Simulation summary

Compound & Symmetry & Case & Theory & Remark & Result \\
\hline
Al2NP & R3m & +0.8% uniaxial strain along [1-100] & r2SCAN & - & cell volume per atom 15.1 A^3/atom \\
PtPd3Se4S4 & No. 2 & - & HSE06 & doubtful: the step to a band edge, which was taken from another method's bands, may not hold here & computed energy band gap 0.57 eV \\